{"formula": "HfMoSn₂S₈", "sg": "C2/m", "case": "+0.75% biaxial strain in the (010) plane", "xc": "DFT (r2SCAN)", "maximum distance from Sn to its first-shell neighbors [Å]": 2.617, "lattice strain Δd/d0 of the (010) planes [%]": -0.459}
{"formula": "TiZrSnS6", "sg": "Cm", "case": "-1.6% biaxial strain in the (001) plane", "xc": "r2SCAN+D3(BJ)", "maximum distance from Sn to its first-shell neighbors [Å]": 2.658, "lattice strain Δd/d0 of the (001) planes [%]": 1.129}
{"formula": "Sb₂SnSe₅", "sg": "P1", "xc": "r2SCAN+D3(BJ)", "maximum distance from Sn to its first-shell neighbors [Å]": 2.564}
{"formula": "SnTiO₃", "sg": "P2₁/m", "case": "-2.4% biaxial strain in the (010) plane", "xc": "r2SCAN+rVV10", "maximum distance from Sn to its first-shell neighbors [Å]": 2.258, "lattice strain Δd/d0 of the (010) planes [%]": 1.189}
{"formula": "Mn₂SnS₄", "sg": "Cmmm", "xc": "hybrid DFT (HSE06)", "maximum distance from Sn to its first-shell neighbors [Å]": 2.556}
{"formula": "HfSnO₄", "sg": "Cmmm", "case": "-4.5% biaxial strain in the (001) plane", "xc": "DFT (r2SCAN)", "maximum distance from Sn to its first-shell neighbors [Å]": 2.074, "lattice strain Δd/d0 of the (001) planes [%]": 3.477}
{"formula": "Ca₂Ti₂SnSiO₁₀", "sg": "C2", "case": "+2.25% biaxial strain in the (010) plane", "xc": "hybrid DFT (HSE06)", "maximum distance from Sn to its first-shell neighbors [Å]": 1.928, "lattice strain Δd/d0 of the (010) planes [%]": -1.480}
{"formula": "SnSi₂", "sg": "Imma", "case": "-0.75% biaxial strain in the (001) plane", "xc": "DFT (r2SCAN)", "maximum distance from Sn to its first-shell neighbors [Å]": 2.753, "lattice strain Δd/d0 of the (001) planes [%]": 0.643}